First-principles data

Sc₃TaO₇ [Amm2]
functional: r²SCAN
formation enthalpy: -3.52 eV atom⁻¹